Mo(C6H6) adsorbed on Mo(110) precovered with 11.4 O per nm², 1.75 nm² cell / RPBE//rev-vdW-DF2 (remark: the same calculation in rev-vdW-DF2 missed its lab check on clean surfaces; the layer rearranges into a higher form than its reference, and a lower one may exist; the layer has a lower arrangement that the search missed) / formation energy (against Mo(s), CH4(g) and H2(g)) 8.04 eV
a Si vacancy near the interface of SiO2 on 4H-SiC(1-100), 1.9 Å into the 4H-SiC from interface 1, at a site bonded to 4 C, Fermi level at the VBM of 4H-SiC, against Si / HSE06 (remark: one site in one model; the defect moves or rebonds away from this site; a broken-symmetry spin state; not checked against measurements) / formation energy (charge 0) 6.69 eV
O vacancy near the interface of amorphous Al2O3 on single-layer WSe2, 4.1 Å into the amorphous Al2O3 from interface 1, at a site bonded to 4 Al, Fermi level at the VBM of monolayer WSe2, against O2 molecules / HISS (remark: one site in one model; includes a wider rearrangement of the stack; not converged with the cell's size; an unsure charge correction; a lower structure may be missing; not checked against measurements) / formation energy (charge +2) 2.32 eV
Al vacancy near the interface of SiO2 on the polar faces of Al0.25Ga0.75N, 0.6 Å into the Al0.25Ga0.75N from interface 1, the metal face, (0001), of Al0.25Ga0.75N against SiO2, at a site bonded to 3 N + 1 O, Fermi level at the VBM of Al0.25Ga0.75N, against fcc Al / r2SCAN (remark: one site in one model; a broken-symmetry spin state; not checked against measurements) / formation energy (charge 0) 7.72 eV
NH2 adsorbed on Ru(10-15) precovered with p-cymene at 0.6 molecules per nm², 1.69 nm² cell, cymene: p-cymene / rev-vdW-DF2 (remark: this method missed its lab check on clean surfaces; the search may have missed a lower arrangement of the layer) / formation energy (against NH3(g) and H2(g)) -1.25 eV
CCCHCHCO on the (100) surface of rhodium / r²SCAN+rVV10//rev-vdW-DF2 (remark: the same calculation in rev-vdW-DF2 missed its lab check) / formation energy (against CH4(g), H2O(g) and H2(g)) 5.39 eV
cyclo[CCCH2CH2CH(O)CCH2CH](ads) on Ir(100) / r²SCAN+rVV10//rev-vdW-DF2 (remark: the same calculation in rev-vdW-DF2 missed its lab check) / formation energy (against H2O(g), CH4(g) and H2(g)) 7.12 eV
V_Ge near the SiO2/Si0.25Ge0.75(001) interface (Si0.25Ge0.75 strain-relaxed), 4.7 Å into the Si0.25Ge0.75 from interface 2, at a site bonded to 3 Ge + 1 Si, Fermi level at the VBM of Si0.25Ge0.75, against Ge / r2SCAN (remark: one site in one model; includes a wider rearrangement of the stack; not converged with the cell's size; not checked against measurements) / formation energy (charge -1) 3.08 eV / formation energy (charge -3) 4.11 eV / formation energy (charge -4) 5.02 eV
CH3N(CH)CH2 adsorbed on Al-terminated Ni2Al3(10-11) / r²SCAN+rVV10//rev-vdW-DF2 (remark: the same calculation in rev-vdW-DF2 missed its lab check) / formation energy (against CH4(g), NH3(g) and H2(g)) 2.37 eV
Al(Me-amd)Cl adsorbed on Al/Cu-terminated θ-CuAl2(101), Me-amd: N,N'-dimethylacetamidinate / rev-vdW-DF2 (remark: this method missed its lab check) / formation energy (against Al(s), CH4(g), NH3(g), HCl(g) and H2(g)) 1.04 eV
H on tetragonal MoSi2(112), Si-terminated and precovered with 2.4 (CH3)3CN fragments/nm², 1.65 nm² cell / RPBE//rev-vdW-DF2 (remark: the same calculation in rev-vdW-DF2 missed its lab check on clean surfaces) / formation energy (against H2(g)) -0.50 eV
SiI3N(C(CH3)(NCH(CH3)2))(CH(CH3)2) adsorbed on Ni/Si-terminated NiSi(010) (axes b < a < c) / RPBE//rev-vdW-DF2 (remark: the same calculation in rev-vdW-DF2 missed its lab check; the surface itself rearranges; a lower, chelated state may have been missed; may include a sideways shift of the top layer, which this method favours) / formation energy (against CH4(g), NH3(g), SiH4(g), HI(g) and H2(g)) 6.90 eV
Si on Al's site near the interface of Al2O3 on Si(001), 1.6 Å into the amorphous Al2O3 from interface 2, the lower (001) face of Si against Al2O3, at a site bonded to 4 O, Fermi level at the VBM of Si, against Si and fcc Al / r2SCAN (remark: one site in one model; not checked against measurements) / formation energy (charge +1) 0.75 eV / formation energy (charge -1) 3.28 eV
SiFI(ads) on HfSi(210) (Si-term., b < c < a) / RPBE//rev-vdW-DF2 (remark: the same calculation in rev-vdW-DF2 missed its lab check) / formation energy (against HF(g), SiH4(g), HI(g) and H2(g)) -2.17 eV
N on O's site near the interface of amorphous Al2O3 on amorphous InGaZnO4, 1.4 Å into the amorphous Al2O3 from interface 2, at a site bonded to 3 Al, Fermi level at the VBM of amorphous InGaZnO4, against N2 molecules and O2 molecules / HISS (remark: one site in one model; not converged with the cell's size; not checked against measurements) / formation energy (charge +2) 2.67 eV
an In vacancy near the interface of Al2O3 on cation-terminated In0.5Ga0.5As(001), 9.3 Å into the In0.5Ga0.5As from interface 2, the lower cation-terminated (001) face of In0.5Ga0.5As against Al2O3, at a site bonded to 4 As, Fermi level at the VBM of In0.5Ga0.5As, against tetragonal In / r2SCAN (remark: one site in one model; not checked against measurements) / formation energy (charge -1) 3.54 eV / formation energy (charge -2) 3.72 eV / formation energy (charge -3) 4.18 eV